Computed values

scalar-relativistic CCSD(T) run on O–Re pair (neutral atoms, isolated), most stable electronic state found, E = 0 for the dissociated atoms (remark: not checked against measurements) finished: interaction energy (0.6 Å apart) = 477.4 eV, interaction energy (0.7 Å apart) = 261.9 eV
harmonic transition-state theory on r2SCAN+rVV10//rev-vdW-DF2 run on bond scission of adsorbed MoOI that gives MoO* and I* on molybdenum (321) (remark: the same calculation in rev-vdW-DF2 missed its lab check on barriers; an earlier saddle may be higher) finished: log10 of the forward rate constant in s⁻¹ (200 °C) = 10.5, log10 of the forward rate constant in s⁻¹ (300 °C) = 10.7, log10 of the forward rate constant in s⁻¹ (400 °C) = 10.9, log10 of the backward rate constant in s⁻¹ (300 °C, per site at unit coverages) = 10.5